Relaxed structures from a DFT study of these cases:
- tricarbonyl(trimethylenemethane)ruthenium adsorbed on a full inhibitor layer of butanethiol (bound by BuSH + OH* → C4H9S* + H2O; 5.8 per nm²) on hydroxylated hexagonal La2O3(0001), with 10.0 OH per nm²
- the reaction Ru(tmm)(CO)3 → RuC7H6O3* (in which the surface's O-H bond parts; Ru(tmm)(CO)3 = tricarbonyl(trimethylenemethane)ruthenium) at a full inhibitor layer of butanethiol (bound by BuSH + OH* → C4H9S* + H2O; 5.8 per nm²) on hydroxylated hexagonal La2O3(0001), with 10.0 OH per nm²
- the reaction [C4H9S]* + Ru(tmm)(CO)3 → [C4H9S]Ru(tmm)(CO)2* + CO (Ru(tmm)(CO)3 = tricarbonyl(trimethylenemethane)ruthenium) at a full inhibitor layer of butanethiol (bound by BuSH + OH* → C4H9S* + H2O; 5.8 per nm²) on hydroxylated hexagonal La2O3(0001), with 10.0 OH per nm²
- the reaction Ru(tmm)(CO)3 → Ru(tmm)(CO)2* + CO (Ru(tmm)(CO)3 = tricarbonyl(trimethylenemethane)ruthenium) at a full inhibitor layer of butanethiol (bound by BuSH + OH* → C4H9S* + H2O; 5.8 per nm²) on hydroxylated hexagonal La2O3(0001), with 10.0 OH per nm²
- tricarbonyl(trimethylenemethane)ruthenium adsorbed on a full inhibitor layer of butanethiol (bound by BuSH + OH* → C4H9S* + H2O; 5.8 per nm²), less one molecule per cell, on hydroxylated hexagonal La2O3(0001), with 10.0 OH per nm²
- the reaction Ru(tmm)(CO)3 → RuC7H6O3* (in which the surface's O-H bond parts; Ru(tmm)(CO)3 = tricarbonyl(trimethylenemethane)ruthenium) at a full inhibitor layer of butanethiol (bound by BuSH + OH* → C4H9S* + H2O; 5.8 per nm²), less one molecule per cell, on hydroxylated hexagonal La2O3(0001), with 10.0 OH per nm²
- the reaction [C4H9S]* + Ru(tmm)(CO)3 → [C4H9S]Ru(tmm)(CO)2* + CO (Ru(tmm)(CO)3 = tricarbonyl(trimethylenemethane)ruthenium) at a full inhibitor layer of butanethiol (bound by BuSH + OH* → C4H9S* + H2O; 5.8 per nm²), less one molecule per cell, on hydroxylated hexagonal La2O3(0001), with 10.0 OH per nm²
- the reaction Ru(tmm)(CO)3 → Ru(tmm)(CO)2* + CO (Ru(tmm)(CO)3 = tricarbonyl(trimethylenemethane)ruthenium) at a full inhibitor layer of butanethiol (bound by BuSH + OH* → C4H9S* + H2O; 5.8 per nm²), less one molecule per cell, on hydroxylated hexagonal La2O3(0001), with 10.0 OH per nm²

They can include metastable forms and reference structures, such as a clean host or a free molecule. Learned potentials proposed many of the starting structures, and made any amorphous part.

A slab (C31H66La36O57RuS6), relaxed in r2SCAN+rVV10 with the first 45 atoms held:
197
Lattice="11.7859 0 0 -5.893 10.2069 0 0 0 35" pbc="T T F"
O 1.963 1.134 6
O 5.891 1.134 6
O 9.82 1.134 6
O -0.001 4.536 6
O 3.927 4.536 6
O 7.856 4.536 6
O -1.966 7.938 6
O 1.963 7.938 6
O 5.891 7.938 6
La -0.001 2.267 6.603
La 3.928 2.267 6.603
La 7.856 2.267 6.603
La -1.965 5.67 6.603
La 1.963 5.67 6.603
La 5.892 5.67 6.603
La -3.93 9.072 6.603
La -0.001 9.072 6.603
La 3.928 9.072 6.603
O 3.926 0 8.106
O 7.855 0 8.106
O 11.784 0 8.106
O 1.962 3.402 8.106
O 5.891 3.402 8.106
O 9.82 3.402 8.106
O -0.002 6.805 8.106
O 3.926 6.805 8.106
O 7.855 6.805 8.106
La 1.96 1.131 9.585
La 5.888 1.131 9.585
La 9.817 1.131 9.585
La -0.005 4.533 9.585
La 3.924 4.533 9.585
La 7.853 4.533 9.585
La -1.969 7.936 9.585
La 1.96 7.936 9.585
La 5.888 7.936 9.585
O -0.004 2.265 10.241
O 3.924 2.265 10.241
O 7.853 2.265 10.241
O -1.968 5.668 10.241
O 1.96 5.668 10.241
O 5.889 5.668 10.241
O -3.933 9.07 10.241
O -0.004 9.07 10.241
O 3.924 9.07 10.241
O 5.87 7.924 11.942
O 5.921 1.033 12.034
O 1.905 1.165 12.024
O 9.876 1.164 12.044
O 7.81 4.547 12.053
O 3.958 4.582 12.055
O -1.912 7.897 12.096
O 1.918 7.912 12.141
O -0.025 4.594 12.364
La 3.919 2.243 12.641
La 7.883 2.241 12.671
La 5.906 5.753 12.704
La -3.963 9.065 12.718
La -0.021 9.059 12.697
La 3.992 9.091 12.738
La 0.002 2.237 12.769
La 2.051 5.644 12.775
La -2.114 5.685 12.816
O 5.89 2.865 14.097
O 7.665 6.985 14.092
O 6.023 9.887 14.117
O 3.76 0.267 14.29
O 2.446 3.304 14.256
O 3.985 7.246 14.344
O 9.255 3.315 14.366
O 8.151 0.163 14.474
H 5.852 3.711 14.622
O 0.046 8.652 15.149
O 5.803 5.165 15.242
O 1.685 5.888 15.215
O -0.079 2.303 15.278
O -1.789 5.963 15.29
La 5.834 0.842 15.591
La 1.992 1.303 15.599
La 5.984 7.767 15.647
La 9.7 1.344 15.848
La 8.019 4.659 15.834
La 3.668 4.608 15.875
La 2.154 8.033 15.914
La -0.072 4.56 15.952
La -1.884 8.039 16.351
O 4.172 2.33 16.508
O 7.495 2.275 16.538
O -4.047 9.315 16.583
O 4.33 9.324 16.62
H 4.103 2.209 17.466
H 7.451 2.39 17.499
H -3.926 9.276 17.546
H 0.501 1.21 17.649
H 4.37 9.117 17.563
O 5.036 0.003 17.682
S 1.681 3.334 17.929
S 7.734 6.509 17.925
S 4.134 6.685 17.857
S 0.271 6.792 17.87
S -1.892 3.491 17.972
C 1.122 1.663 18.442
H 2.009 1.034 18.59
H 4.114 4.406 18.74
O -2.348 9.056 18.768
S 2.302 9.914 18.788
C -1.529 10.016 18.81
H 5.682 5.218 18.913
O 6.462 2.845 19.02
C 4.604 5.346 19.026
H 7.014 0.202 19.223
H -4.416 8.484 19.25
H -0.772 1.673 19.434
H 8.125 4.196 19.41
H -1.497 6.573 19.424
H 6.071 7.305 19.433
C 7.152 7.429 19.398
C -0.44 6.805 19.549
C 5.791 2.107 19.624
C 9.168 3.966 19.599
H 2.896 7.781 19.601
C 0.277 1.667 19.717
H -2.131 4.898 19.866
H -0.406 7.833 19.91
H 0.185 4.828 20.106
C 2.453 8.639 20.098
H 0.458 2.601 20.244
H 1.433 8.374 20.343
H 5.925 9.812 20.285
H 9.018 1.968 20.415
C 4.238 5.672 20.471
C 0.229 5.844 20.512
H 1.621 0.247 20.623
C 0.557 0.495 20.649
Ru 4.654 1.005 20.557
C 3.243 2.249 20.64
H 3.173 5.485 20.623
H 1.293 6.085 20.588
H 4.404 6.736 20.65
C 9.293 2.976 20.744
H 7.772 5.879 20.744
C -3.984 6.967 20.69
H -2.931 7.253 20.678
O 2.522 3.063 21.027
H -1.458 2.934 21.083
H 4.313 8.969 21.123
H 5.013 3.812 21.227
C 3.242 9.06 21.327
H 6.109 5.151 21.365
C 5.061 4.87 21.471
H 0.063 8.842 21.524
H 3.074 10.118 21.546
H 7.361 3.308 21.635
C 0.11 9.899 21.74
H -1.469 5.638 21.821
H -2.291 8.867 21.801
H 6.987 0.107 21.908
C 8.413 3.394 21.921
C -0.409 5.898 21.897
H 6.045 7.381 21.863
C 7.123 7.563 21.917
H -4.538 8.642 21.896
C 0.138 0.805 22.08
H 10.864 1.045 22.144
H 8.585 4.452 22.139
C -2.247 9.901 22.118
H -0.384 6.927 22.277
H 3.01 7.162 22.324
C 4.911 0.23 22.489
H 0.698 1.665 22.457
H 0.262 3.941 22.542
H 2.755 0.103 22.576
C 2.883 8.223 22.555
C 4.987 1.618 22.752
H 1.823 8.354 22.786
H -5.574 10.174 22.756
H 5.957 2.068 22.919
C 0.274 4.974 22.895
C 4.629 5.054 22.919
H 8.488 1.525 23.034
H 1.321 5.257 23.032
H 3.588 4.749 23.057
H 4.137 2.124 23.193
C 8.68 2.59 23.186
H 4.722 6.091 23.245
C 7.666 7.012 23.229
H 7.463 5.943 23.324
H -3.039 7.157 23.299
H 9.719 2.696 23.507
H 5.243 4.446 23.587
H 4.78 8.442 23.592
C 3.714 8.593 23.776
H -0.215 5.007 23.87
H 8.042 2.922 24.009
H 3.575 9.644 24.04
H 7.21 7.512 24.087
H 3.435 7.99 24.642

A slab (C24H60La36O54S6), relaxed in r2SCAN+rVV10 with the first 45 atoms held:
180
Lattice="11.7859 0 0 -5.893 10.2069 0 0 0 32.5" pbc="T T F"
O 1.963 1.134 6
O 5.891 1.134 6
O 9.82 1.134 6
O -0.001 4.536 6
O 3.927 4.536 6
O 7.856 4.536 6
O -1.966 7.938 6
O 1.963 7.938 6
O 5.891 7.938 6
La -0.001 2.267 6.603
La 3.928 2.267 6.603
La 7.856 2.267 6.603
La -1.965 5.67 6.603
La 1.963 5.67 6.603
La 5.892 5.67 6.603
La -3.93 9.072 6.603
La -0.001 9.072 6.603
La 3.928 9.072 6.603
O 3.926 0 8.106
O 7.855 0 8.106
O 11.784 0 8.106
O 1.962 3.402 8.106
O 5.891 3.402 8.106
O 9.82 3.402 8.106
O -0.002 6.805 8.106
O 3.926 6.805 8.106
O 7.855 6.805 8.106
La 1.96 1.131 9.585
La 5.888 1.131 9.585
La 9.817 1.131 9.585
La -0.005 4.533 9.585
La 3.924 4.533 9.585
La 7.853 4.533 9.585
La -1.969 7.936 9.585
La 1.96 7.936 9.585
La 5.888 7.936 9.585
O -0.004 2.265 10.241
O 3.924 2.265 10.241
O 7.853 2.265 10.241
O -1.968 5.668 10.241
O 1.96 5.668 10.241
O 5.889 5.668 10.241
O -3.933 9.07 10.241
O -0.004 9.07 10.241
O 3.924 9.07 10.241
O 5.897 1.06 12.021
O 1.895 1.179 12.029
O 9.87 1.162 12.031
O 5.884 7.902 11.958
O 3.967 4.59 12.073
O 7.808 4.567 12.082
O -1.917 7.91 12.115
O 1.914 7.892 12.12
O 0.001 4.555 12.312
La 3.899 2.245 12.666
La 7.882 2.232 12.682
La -2.048 5.655 12.747
La 5.895 5.748 12.709
La -3.994 9.107 12.717
La 0.003 9.084 12.658
La 3.978 9.093 12.739
La -0.016 2.197 12.846
La 2.041 5.644 12.774
O 5.887 9.92 14.048
O 5.875 2.865 14.095
O 2.493 3.31 14.327
O 9.327 3.268 14.331
O -3.997 7.175 14.272
O 3.976 7.171 14.336
O 3.69 0.242 14.352
O 8.119 0.179 14.422
H 5.896 3.671 14.664
O 0.03 8.674 15.04
O -1.674 5.896 15.133
O 5.914 5.233 15.236
O 1.662 5.897 15.23
O 0.01 2.281 15.443
La 5.848 0.844 15.658
La 5.923 7.799 15.674
La 2.124 1.396 15.823
La 3.727 4.746 15.827
La 8.115 4.711 15.79
La -2.087 8.104 15.849
La 9.696 1.33 15.857
La 2.075 8.073 15.919
La -0.028 4.572 16.041
O 4.319 2.504 16.536
O 7.468 2.504 16.464
O 4.221 9.278 16.616
O -4.308 9.409 16.638
O -1.676 10.057 17.288
H 7.495 2.345 17.421
H 4.253 2.338 17.483
H 4.162 9.216 17.579
H -4.017 9.333 17.554
S -0.033 7.007 17.759
S 7.948 6.603 17.882
S 1.909 3.646 18.04
S 4.206 6.74 17.998
H -1.067 9.917 18.026
S 7.54 0.179 18.076
S -1.758 3.36 18.052
H 4.593 4.339 18.244
H 0.675 1.588 18.366
H 2.429 1.329 18.643
C 1.585 2.02 18.811
C 4.853 5.242 18.814
H 5.943 5.32 18.787
H 1.992 8.292 19.236
H 8.17 2.508 19.312
H 6.696 8.104 19.283
C 8.831 3.374 19.432
H 8.236 4.287 19.351
C -4.117 7.61 19.385
H -3.336 8.378 19.425
H -1.526 6.457 19.5
C -0.55 6.947 19.502
C 1.942 9.338 19.547
H 4.072 9.586 19.592
H -0.691 7.976 19.852
H 0.457 5.156 20.089
H 4.458 2.877 20.19
H 3.266 5.016 20.246
C 4.36 5.02 20.233
H 1.076 9.449 20.202
C 1.366 2.177 20.307
H 1.422 6.595 20.298
C 3.222 9.726 20.271
C 0.407 6.2 20.412
H 9.089 0.586 20.517
H 0.548 2.886 20.459
H 0.124 0.446 20.597
H 5.977 3.643 20.595
H 6.901 6.031 20.621
H 2.259 2.631 20.749
H -3.147 6.229 20.721
C 7.696 6.781 20.661
H 1.84 0.133 20.778
H 10.161 2.415 20.818
C 9.515 3.299 20.787
C 4.897 3.698 20.773
H -1.61 4.163 20.911
H 4.689 5.851 20.869
C 1.054 0.861 21.004
H 3.415 7.841 21.286
C 3.462 8.906 21.538
H 7.839 2.386 21.783
H 6.596 8.207 21.831
C 8.51 3.24 21.934
H 7.875 4.131 21.906
C -0.01 6.292 21.876
C -4.259 7.636 21.91
H 4.483 9.096 21.888
H -1.035 5.92 21.994
H -3.449 8.373 21.958
H -0.04 7.344 22.182
C 4.612 3.495 22.254
H 1.455 9.021 22.379
C 0.933 1.036 22.512
H 3.541 3.558 22.463
H 0.937 4.454 22.524
H 4.969 2.524 22.605
H 1.953 5.885 22.695
C 2.487 9.227 22.666
H 0.166 1.776 22.755
C 0.928 5.515 22.79
H 8.441 0.076 22.944
H 1.876 1.389 22.938
H 5.106 4.265 22.853
H 0.668 0.103 23.013
H 6.701 6.076 23.17
C 7.516 6.804 23.185
C 9.183 3.134 23.295
H -3.335 6.248 23.298
H 9.755 2.206 23.377
H -1.906 3.962 23.454
H 2.702 8.634 23.557
H 0.638 5.596 23.839
H 8.454 3.149 24.107
H 7.39 7.429 24.071

A slab (C31H66La36O57RuS6), relaxed in r2SCAN+rVV10 with the first 45 atoms held:
197
Lattice="11.7859 0 0 -5.893 10.2069 0 0 0 35" pbc="T T F"
O 1.963 1.134 6
O 5.891 1.134 6
O 9.82 1.134 6
O -0.001 4.536 6
O 3.927 4.536 6
O 7.856 4.536 6
O -1.966 7.938 6
O 1.963 7.938 6
O 5.891 7.938 6
La -0.001 2.267 6.603
La 3.928 2.267 6.603
La 7.856 2.267 6.603
La -1.965 5.67 6.603
La 1.963 5.67 6.603
La 5.892 5.67 6.603
La -3.93 9.072 6.603
La -0.001 9.072 6.603
La 3.928 9.072 6.603
O 3.926 0 8.106
O 7.855 0 8.106
O 11.784 0 8.106
O 1.962 3.402 8.106
O 5.891 3.402 8.106
O 9.82 3.402 8.106
O -0.002 6.805 8.106
O 3.926 6.805 8.106
O 7.855 6.805 8.106
La 1.96 1.131 9.585
La 5.888 1.131 9.585
La 9.817 1.131 9.585
La -0.005 4.533 9.585
La 3.924 4.533 9.585
La 7.853 4.533 9.585
La -1.969 7.936 9.585
La 1.96 7.936 9.585
La 5.888 7.936 9.585
O -0.004 2.265 10.241
O 3.924 2.265 10.241
O 7.853 2.265 10.241
O -1.968 5.668 10.241
O 1.96 5.668 10.241
O 5.889 5.668 10.241
O -3.933 9.07 10.241
O -0.004 9.07 10.241
O 3.924 9.07 10.241
O 5.907 1.06 12.01
O 1.897 1.188 12.039
O 9.875 1.161 12.028
O 5.89 7.912 11.962
O 3.991 4.59 12.056
O 7.812 4.57 12.083
O -1.941 7.898 12.143
O 1.893 7.865 12.111
O -0.014 4.572 12.316
La 3.927 2.247 12.669
La 7.884 2.23 12.674
La 5.9 5.758 12.719
La -3.997 9.114 12.72
La -0.007 9.081 12.66
La 3.934 9.068 12.719
La -0.009 2.233 12.788
La -2.072 5.638 12.815
La 2.059 5.629 12.783
O 5.923 2.824 14.14
O 5.726 9.907 14.128
O 8.139 0.069 14.339
O 3.739 0.268 14.298
O 9.31 3.237 14.338
O 3.98 7.093 14.326
O -4.026 7.282 14.288
O 2.607 3.359 14.354
H 5.897 3.669 14.654
O -0.015 8.648 15.037
O 5.944 5.201 15.248
O 1.648 5.89 15.218
O 0.111 2.336 15.316
O -1.797 5.792 15.257
La 9.893 1.22 15.633
La 5.87 0.818 15.659
La 5.886 7.824 15.675
La 2.217 1.414 15.831
La 3.763 4.776 15.859
La 2.013 8.031 15.924
La -2.127 8.053 15.862
La 8.059 4.507 15.987
La -0.011 4.552 16.102
O 7.722 2.127 16.425
O 4.406 2.566 16.559
O -4.419 9.506 16.593
O 4.041 9.297 16.692
O -1.724 10.087 17.152
H 7.776 1.877 17.367
H 4.242 2.446 17.507
H -4.069 9.355 17.477
H 4.16 9.06 17.623
S 0.003 6.959 17.743
S -3.904 6.782 17.896
S 4.082 6.783 17.981
H -1.366 10.126 18.049
S -1.793 3.444 18.05
S 1.892 3.309 18.171
O 6.522 3.541 18.406
S 7.128 0.01 18.708
H 10.167 0.456 18.938
H 4.271 4.576 18.944
H 5.757 5.526 19.039
H -4.502 8.839 19.081
C 6.264 2.765 19.233
C 4.681 5.558 19.195
H 2.939 8.602 19.195
C -4.464 7.773 19.337
H 0.002 2.505 19.413
H 1.341 1.363 19.488
H 8.742 4.875 19.479
C -0.183 7.128 19.536
H 6.293 7.478 19.536
C 1.075 2.421 19.575
H 3.307 1.621 19.688
C 9.22 3.91 19.652
H -0.321 8.195 19.718
C 2.609 9.521 19.682
H -2.205 10.031 19.712
H -1.101 6.6 19.802
C 9.689 0.229 19.897
H 8.443 3.179 19.856
H 1.907 7.072 20.024
C 3.879 0.814 20.116
H 1.109 5.539 20.162
H 9.362 1.194 20.289
Ru 6.008 1.377 20.444
C 0.981 6.606 20.358
H -2.583 7.921 20.363
H 5.005 8.778 20.475
H -0.727 4.524 20.567
C -3.597 7.569 20.563
H 2.169 9.232 20.637
C 4.378 5.862 20.661
H -3.519 6.499 20.746
H 11.652 0.115 20.758
C -1.623 3.965 20.837
H 4.226 6.935 20.815
C 4.809 9.79 20.836
C 1.493 2.952 20.941
H 2.559 3.169 20.921
H 3.441 5.381 20.945
H -1.303 2.952 21.094
H 1.005 3.906 21.128
H 5.747 4.332 21.316
H 6.425 5.929 21.287
H -0.896 9.046 21.42
C 4.295 0.87 21.486
C 5.523 5.375 21.55
C 7.421 1.699 21.635
H 4.141 3.036 21.682
H -4.09 9.347 21.651
C 0.735 6.89 21.841
C -4.152 8.267 21.799
H 1.663 1.038 21.886
H -2.265 5.694 21.926
H 6.571 8.033 21.896
C -0.731 10.014 21.868
C 4.671 2.151 21.992
H 0.698 7.973 21.979
H 0.104 1.796 22.108
C 1.178 1.996 22.087
H 8.446 4.328 22.104
C -2.284 4.612 22.055
H -0.261 6.521 22.111
C 4.376 9.741 22.296
H 3.437 9.196 22.425
O 8.088 1.916 22.552
H 10.114 0.538 22.694
H 1.92 5.261 22.678
H 2.731 6.821 22.685
C 1.765 6.332 22.812
H 5.129 9.251 22.916
H -0.304 10.013 22.864
H 5.118 2.204 22.978
C 5.257 5.517 23.041
H -2.362 8.024 23.014
C -3.443 7.881 23.091
H 4.374 4.951 23.346
H 5.089 6.562 23.32
H -3.628 6.835 23.342
C -1.597 4.269 23.366
H -0.562 4.617 23.362
C 1.614 2.492 23.459
H 2.688 2.683 23.492
H -1.59 3.192 23.54
H 6.105 5.15 23.625
H 1.102 3.413 23.736
H 1.448 6.494 23.845
H -3.798 8.49 23.925
H 1.387 1.748 24.226
H -2.099 4.743 24.213
O 7.318 0.336 26.522
C 7.825 0.178 27.514

A slab (C30H66La36O56RuS6), relaxed in r2SCAN+rVV10 with the first 45 atoms held:
195
Lattice="11.7859 0 0 -5.893 10.2069 0 0 0 35" pbc="T T F"
O 1.963 1.134 6
O 5.891 1.134 6
O 9.82 1.134 6
O -0.001 4.536 6
O 3.927 4.536 6
O 7.856 4.536 6
O -1.966 7.938 6
O 1.963 7.938 6
O 5.891 7.938 6
La -0.001 2.267 6.603
La 3.928 2.267 6.603
La 7.856 2.267 6.603
La -1.965 5.67 6.603
La 1.963 5.67 6.603
La 5.892 5.67 6.603
La -3.93 9.072 6.603
La -0.001 9.072 6.603
La 3.928 9.072 6.603
O 3.926 0 8.106
O 7.855 0 8.106
O 11.784 0 8.106
O 1.962 3.402 8.106
O 5.891 3.402 8.106
O 9.82 3.402 8.106
O -0.002 6.805 8.106
O 3.926 6.805 8.106
O 7.855 6.805 8.106
La 1.96 1.131 9.585
La 5.888 1.131 9.585
La 9.817 1.131 9.585
La -0.005 4.533 9.585
La 3.924 4.533 9.585
La 7.853 4.533 9.585
La -1.969 7.936 9.585
La 1.96 7.936 9.585
La 5.888 7.936 9.585
O -0.004 2.265 10.241
O 3.924 2.265 10.241
O 7.853 2.265 10.241
O -1.968 5.668 10.241
O 1.96 5.668 10.241
O 5.889 5.668 10.241
O -3.933 9.07 10.241
O -0.004 9.07 10.241
O 3.924 9.07 10.241
O 5.908 1.061 12.01
O 1.899 1.191 12.041
O 9.873 1.162 12.027
O 5.888 7.913 11.964
O 3.993 4.591 12.058
O 7.811 4.571 12.085
O -1.943 7.898 12.149
O 1.892 7.863 12.115
O -0.013 4.572 12.321
La 3.931 2.248 12.67
La 7.884 2.232 12.673
La 5.901 5.761 12.72
La -4 9.117 12.72
La -0.008 9.081 12.658
La 3.934 9.071 12.716
La -0.01 2.23 12.788
La -2.072 5.637 12.815
La 2.059 5.625 12.783
O 5.93 2.82 14.147
O 5.724 9.923 14.122
O 8.142 0.065 14.342
O 3.74 0.27 14.304
O 9.309 3.236 14.341
O 3.974 7.111 14.34
O -4.038 7.282 14.286
O 2.622 3.358 14.363
H 5.889 3.667 14.658
O -0.014 8.648 15.032
O 1.647 5.885 15.216
O 0.116 2.347 15.32
O 5.933 5.201 15.253
O -1.808 5.795 15.257
La 9.9 1.222 15.629
La 5.873 0.815 15.663
La 5.883 7.825 15.679
La 2.221 1.424 15.834
La 3.758 4.775 15.878
La 2.025 8.034 15.9
La -2.13 8.057 15.852
La 8.05 4.501 15.99
La -0.019 4.563 16.104
O 7.731 2.119 16.433
O 4.412 2.563 16.569
O -4.418 9.513 16.584
O 4.039 9.304 16.697
O -1.725 10.083 17.157
H 7.777 1.863 17.374
H 4.259 2.434 17.517
H -4.059 9.361 17.465
H 4.159 9.059 17.626
S 0.01 6.985 17.736
S -3.904 6.791 17.892
S 4.081 6.795 17.992
H -1.345 10.093 18.046
S -1.798 3.467 18.061
S 1.885 3.332 18.171
O 6.528 3.57 18.391
S 7.106 0.039 18.727
H 10.149 0.472 18.931
H 4.267 4.593 18.968
H 5.755 5.541 19.058
H -4.513 8.851 19.064
C 6.272 2.806 19.23
C 4.679 5.576 19.213
H 2.915 8.626 19.193
C -4.465 7.788 19.327
H 0 2.517 19.413
H 1.346 1.384 19.49
H 8.741 4.902 19.488
C -0.19 7.141 19.529
H 6.294 7.488 19.533
C 1.073 2.439 19.576
H 3.313 1.672 19.689
C 9.216 3.936 19.662
H -0.337 8.207 19.717
C 2.592 9.544 19.688
H -2.196 10.083 19.713
H -1.106 6.605 19.786
C 9.676 0.249 19.894
H 8.437 3.207 19.866
H 1.899 7.092 20.025
C 3.884 0.866 20.12
H 1.105 5.557 20.161
H 9.355 1.216 20.286
H -2.58 7.95 20.344
C 0.973 6.624 20.355
Ru 6.011 1.429 20.452
H 5.002 8.801 20.464
H -0.732 4.548 20.581
C -3.593 7.598 20.552
H 2.16 9.253 20.646
H 11.641 0.141 20.749
C 4.376 5.891 20.677
H -3.512 6.529 20.744
C -1.629 3.99 20.848
H 4.217 6.965 20.82
C 4.802 9.811 20.829
C 1.486 2.975 20.941
H 2.551 3.196 20.925
H 3.442 5.407 20.967
H -1.311 2.976 21.106
H 0.993 3.927 21.126
H 5.758 4.379 21.344
H 6.422 5.982 21.304
H -0.886 9.101 21.422
C 4.296 0.923 21.491
C 7.426 1.739 21.644
C 5.524 5.421 21.571
H -4.081 9.386 21.625
H 4.139 3.089 21.686
C 0.72 6.91 21.837
C -4.145 8.306 21.783
H 1.66 1.062 21.889
H -2.278 5.719 21.933
H 6.578 8.076 21.882
C -0.729 10.068 21.876
C 4.669 2.205 21.997
H 0.68 7.993 21.973
H 0.098 1.814 22.107
C 1.172 2.018 22.088
H 8.438 4.35 22.114
C -2.293 4.638 22.065
H -0.277 6.54 22.103
C 4.374 9.757 22.29
H 3.443 9.199 22.424
O 8.093 1.94 22.564
H 10.101 0.55 22.69
H 1.901 5.283 22.682
H 2.713 6.843 22.686
C 1.747 6.355 22.812
H 5.136 9.276 22.907
H -0.303 10.067 22.873
H 5.115 2.259 22.984
H -2.354 8.066 22.997
C 5.255 5.573 23.06
C -3.435 7.93 23.077
H 5.076 6.618 23.329
H -3.625 6.887 23.338
C -1.605 4.301 23.377
H -0.572 4.652 23.372
H 4.375 5.002 23.367
C 1.603 2.518 23.461
H 2.675 2.713 23.495
H -1.595 3.224 23.555
H 6.104 5.219 23.649
H 1.086 3.436 23.736
H 1.428 6.521 23.844
H -3.786 8.549 23.905
H 1.378 1.773 24.227
H -2.11 4.777 24.222
